argutite (germanium(IV) oxide) | HSE06 (remark: or more) | smallest HSE06 direct gap between the first and second conduction bands near the band edge: 3 eV